formula & case & method & remark & result \\
\hline
isolated neutral O–Ta diatomic system & lowest electronic state found, head-on collision, by centre-of-mass energy & scalar-relativistic CCSD(T) & not checked against measurements & minimum approach distance at an energy of 300 eV 0.673 Å; minimum approach distance at an energy of 1000 eV 0.4749 Å; minimum approach distance at an energy of 3000 eV 0.3233 Å \\
isolated neutral As–Hg diatomic system & lowest electronic state found, head-on collision, by centre-of-mass energy & scalar-relativistic MP2 & not checked against measurements & minimum approach distance at an energy of 1 eV 2.277 Å; minimum approach distance at an energy of 3 eV 1.964 Å; minimum approach distance at an energy of 10 eV 1.694 Å; minimum approach distance at an energy of 30 eV 1.445 Å; minimum approach distance at an energy of 100 eV 1.173 Å; minimum approach distance at an energy of 300 eV 0.937 Å \\
isolated neutral Ti–Y diatomic system & lowest electronic state found, head-on collision, by centre-of-mass energy & scalar-relativistic PBE0 & not checked against measurements & minimum approach distance at an energy of 1 eV 1.852 Å; minimum approach distance at an energy of 3 eV 1.728 Å; minimum approach distance at an energy of 10 eV 1.534 Å; minimum approach distance at an energy of 30 eV 1.313 Å; minimum approach distance at an energy of 100 eV 1.046 Å; minimum approach distance at an energy of 300 eV 0.810 Å \\
isolated neutral Si–Au diatomic system & lowest electronic state found, head-on collision, by centre-of-mass energy & scalar-relativistic LDA & not checked against measurements & minimum approach distance at an energy of 1000 eV 0.577 Å; minimum approach distance at an energy of 3000 eV 0.4038 Å \\
isolated neutral Na–La diatomic system & lowest electronic state found, head-on collision, by centre-of-mass energy & scalar-relativistic LDA & not checked against measurements & minimum approach distance at an energy of 1000 eV 0.522 Å; minimum approach distance at an energy of 3000 eV 0.3513 Å \\
isolated neutral Mg–Re diatomic system & lowest electronic state found, head-on collision, by centre-of-mass energy & scalar-relativistic LDA & not checked against measurements; lacks spin-orbit coupling, which matters here & minimum approach distance at an energy of 1 eV 2.069 Å; minimum approach distance at an energy of 3 eV 1.852 Å; minimum approach distance at an energy of 10 eV 1.568 Å; minimum approach distance at an energy of 30 eV 1.293 Å; minimum approach distance at an energy of 100 eV 1.013 Å \\
isolated neutral Na–As diatomic system & lowest electronic state found, head-on collision, by centre-of-mass energy & scalar-relativistic LDA & not checked against measurements & minimum approach distance at an energy of 1 eV 1.920 Å; minimum approach distance at an energy of 3 eV 1.751 Å; minimum approach distance at an energy of 10 eV 1.440 Å; minimum approach distance at an energy of 30 eV 1.147 Å; minimum approach distance at an energy of 100 eV 0.881 Å; minimum approach distance at an energy of 300 eV 0.668 Å \\
isolated neutral Ga–Sb diatomic system & lowest electronic state found, head-on collision, by centre-of-mass energy & scalar-relativistic PBE0 & not checked against measurements & minimum approach distance at an energy of 1 eV 1.963 Å; minimum approach distance at an energy of 3 eV 1.833 Å; minimum approach distance at an energy of 10 eV 1.621 Å; minimum approach distance at an energy of 30 eV 1.382 Å; minimum approach distance at an energy of 100 eV 1.113 Å; minimum approach distance at an energy of 300 eV 0.886 Å \\
an isolated pair of neutral Cu and Cs atoms & lowest electronic state found, head-on collision, by centre-of-mass energy & scalar-relativistic r2SCAN & not checked against measurements & minimum approach distance at an energy of 1000 eV 0.642 Å; minimum approach distance at an energy of 3000 eV 0.4587 Å \\
isolated neutral Ru–Ir diatomic system & lowest electronic state found, head-on collision, by centre-of-mass energy & scalar-relativistic LDA & not checked against measurements; lacks spin-orbit coupling, which matters here & minimum approach distance at an energy of 1 eV 1.648 Å; minimum approach distance at an energy of 3 eV 1.608 Å; minimum approach distance at an energy of 10 eV 1.513 Å; minimum approach distance at an energy of 30 eV 1.369 Å; minimum approach distance at an energy of 100 eV 1.163 Å \\
isolated neutral Sn–Sb diatomic system & lowest electronic state found, head-on collision, by centre-of-mass energy & scalar-relativistic ωB97M-V & not checked against measurements & minimum approach distance at an energy of 1 eV 2.047 Å; minimum approach distance at an energy of 3 eV 1.948 Å; minimum approach distance at an energy of 10 eV 1.761 Å; minimum approach distance at an energy of 30 eV 1.526 Å; minimum approach distance at an energy of 100 eV 1.243 Å; minimum approach distance at an energy of 300 eV 0.997 Å \\
isolated neutral O–Au diatomic system & lowest electronic state found, head-on collision, by centre-of-mass energy & scalar-relativistic Hartree-Fock & not checked against measurements & minimum approach distance at an energy of 1 eV 1.702 Å; minimum approach distance at an energy of 3 eV 1.558 Å; minimum approach distance at an energy of 10 eV 1.355 Å; minimum approach distance at an energy of 30 eV 1.150 Å; minimum approach distance at an energy of 100 eV 0.910 Å; minimum approach distance at an energy of 300 eV 0.698 Å \\